Within r²SCAN shifted to the HSE06 gap, ULi₃S₄ in P2/c is found to have a n_∞ of 2.42, an electronic part of the relative permittivity (ε_el) of 5.85, a refractive index at 589 nm of 2.61, a Δn (long-wavelength limit) of 0.126, a birefringence at 589 nm of 0.166 and an E_onset (direct absorption, α = 1/μm) of 2.74 eV. Ni₄Cu₃LaO₁₂ in Im3̄ was studied in r²SCAN+U, where its real part of the dielectric constant at a wavelength of 633 nm equals 1.7 and its ε″(633 nm) equals 7.9. Within r²SCAN+rVV10, BaLiSbSe₃ in Pbam is found to have an energy offset between the first and second valence bands of 0.00 eV. Rh4SnAs3 in Pm was studied in DFT-r2SCAN, where its distance between the nearest rhodium and arsenic atoms equals 2.40 Å and its distance between the nearest rhodium and tin atoms equals 2.61 Å. AcHIBr in R3m was studied in r²SCAN+rVV10, where its effective mass of electrons in the (001) plane equals 0.50 m₀ and its conduction-band effective mass along c equals 1.6 m₀. InSi23 in Pm-3n was studied in DFT-r2SCAN, where its bulk modulus B equals 83 GPa. InRbCl₂F₂ in P4/mmm was studied in r²SCAN+rVV10, where its energy offset between the first and second valence bands equals 0.25 eV. Within r²SCAN+SOC, SiSeS in Ima2 is found to have a valence-band spin splitting of 0.00 meV and a conduction-band spin splitting of 4 meV. Within r²SCAN+rVV10, Nb₂TaSe₄S₂ in Cm is found to have a modulus of elasticity in shear of 27.3 GPa, a tensile modulus of 69.0 GPa, a transverse contraction ratio of 0.26, a density of 6.40 g/cc, a bulk modulus (K) of 37.4 GPa and a universal elastic anisotropy (A_U) of 5.9. CeLaSiCl₂ in P3m1 was studied in r²SCAN+rVV10, where its distance to the convex hull equals 22 meV atom⁻¹, its cohesive energy of the solid equals 5.05 eV per atom and its density equals 4.35 g/cc. Within r²SCAN+rVV10, C₁₁H₂₀Cl₃GaN₂ in P1̄ is found to have an electron effective mass m_n* (density of states) of 5.8 m₀, an effective density of states in the conduction band at 300 K of 3.5e+20 cm⁻³, an E_CB2 − E_CB1 of 0.00 eV, a m_h of 11 m₀, a hole DOS mass m_dh of 7.1 m₀ and an effective DOS N_v (T = 300 K) of 4.8e+20 cm⁻³. Y2RhSi3 in Fmmm was studied in DFT-r2SCAN, where its spectral position of the reflectivity minimum equals 500 nm and its minimum reflectance of the dip equals 42 %. Within DFT-HSE06, TiK₂RbCl₆ in P1 is found to have a magnitude of the largest Ti magnetic moment within atomic spheres of 0.83 Bohr magnetons. CrAcSbO₆ in Cc was studied in r²SCAN+U, where its avg. spin mag. moment per Cr (own + induced) equals 2 Bohr magnetons. In₃Au₄Ge in Pmm2 was studied in DFT-r2SCAN, where its reflectance (λ = 450 nm) equals 77 %, its reflectance (λ = 550 nm) equals 78 %, its reflectance (λ = 633 nm) equals 79 % and its reflectance (λ = 650 nm) equals 79 %. RuSi₄P₄ in P1 was studied in DFT-r2SCAN, where its principal EFG component V_zz at the Ru site equals 2.40 ×10²¹ V/m², its quadrupole asymmetry parameter for ruthenium equals 0.59, its Ru NQCC (absolute value) equals 26.7 MHz and its highest ν_NQR(Ru) equals 7.56 MHz.